Benchmark for defect pyrochlore TlTaO3

Lattice constant a
- calculated, r²SCAN: 10.68 Å
- experiment: 10.66 Å (X-ray diffraction)